Calculated properties

Task: estimate the PET-OMat-S (machine-learned potential) result for wurtzite aluminum arsenide.
Answer: shear modulus (Hill average) 40.38 GPa, Young's modulus (Hill average) 100.9 GPa, elastic constant C11 126.2 GPa, elastic constant C12 45.26 GPa, elastic constant C13 30.14 GPa and elastic constant C33 139.3 GPa
In experiments on AlAs (F-43m), the shear modulus is 42.4 GPa and the Young's modulus is 116 GPa.

Q: What does PET-OMat-S (machine-learned potential) give for Zr4N (space group Cmce)?
A: The shear modulus (Hill average) is 44.84 GPa, the Young's modulus (Hill average) is 118.9 GPa, the Poisson's ratio (Hill average) is 0.325, the longitudinal speed of sound in a polycrystal is 5.175 km/s, the transverse speed of sound in a polycrystal is 2.633 km/s and the elastic Debye temperature is 326.6 K.

Q: What does MACE-MPA-0 (machine-learned potential) give for hexagonal FeCo4Pt intermetallic (space group P6/mmm)?
A: The shear modulus (Hill average) is 63.83 GPa, the Young's modulus (Hill average) is 173.8 GPa, the elastic constant C11 is 350.7 GPa, the elastic constant C12 is 161.2 GPa, the elastic constant C13 is 129.6 GPa and the elastic constant C33 is 340.4 GPa.

Task: estimate the SevenNet-0 (machine-learned potential) result for monoclinic CoAuCu4Sn6 intermetallic (space group C2/m).
Answer: shear modulus (Hill average) 20.91 GPa, Young's modulus (Hill average) 57.94 GPa, Poisson's ratio (Hill average) 0.385, longitudinal speed of sound in a polycrystal 3.614 km/s, transverse speed of sound in a polycrystal 1.561 km/s and elastic Debye temperature 194.4 K